First-principles data

formula & symmetry & system & theory & result \\
\hline
TlScO$_{3}$ & R3c & - & HSE & computed direct gap E$_{g}$^dir 2.51 eV; bandgap calculated with spin–orbit coupling (SOC) 2.48 eV \\
Ba$_{12}$Mg$_{2}$ZrAs$_{8}$Te$_{4}$ & P2 & - & r2SCAN+rVV10 & mean atomic volume 36 Å3/atom \\
Sc4HfSiO4(AsO4)4 & I41/a & (310) surface & r²SCAN & specific surface energy 1.0 J m⁻² \\
Zr$_{5}$Pt$_{2}$In$_{4}$(320) slab & Pbam & - & r²SCAN & specific surface energy 1.6 J m⁻² \\
Lu2Ni2In & Cmmm & - & r²SCAN & mean atomic volume 19 Å3/atom \\
T2-MgAl2C2 & P-3m1 & B on C's site & r2SCAN+rVV10, against HSE06's band edges & donor ionization energy 2.23 eV; E$_{A}$ − E$_{V}$ 0.63 eV; ionization energy of the deepest defect level, measured from the nearer band edge 0.63 eV; acceptor PL peak energy 1.49 eV; defect capture barrier E$_{b}$ (classical) 1.49 eV \\
LiGaAl2O2N2 & P21 & - & HSE & computed E$_{gap}$ 4.8 eV \\
KErSi$_{2}$O$_{6}$ & C2/c & - & derived from the study of a defect (r2SCAN, against HSE06's band edges), and from the study of self-trapping (r2SCAN, with the carrier's self-interaction removed) & energy to replace an electron hole with H⁺ -1.22 eV \\
Co2Ni2Pt & I4/mmm & - & r²SCAN & maximum local moment m$_{max}$ 2.08 Bohr magnetons; volume magnetization μ$_{0M}$ 1.13 T; absolute value of the spin polarization at E$_{F}$ 55 %; E(lowest non-FM order) − E(FM) 24 meV per magnetic atom \\
Li$_{2}$In$_{2}$GeSe$_{6}$ & Cc & - & r2SCAN+rVV10 & ΔH$_{f}$ -0.8 eV atom⁻¹ \\
Ta$_{2}$WAu$_{2}$ & I4/mmm & - & optB86b-vdW & magnetic moment 0.0 μB per atom \\
Ba3MgAu5 & Pmmn & - & r²SCAN & shear elastic modulus 16 GPa; Young modulus 44 GPa \\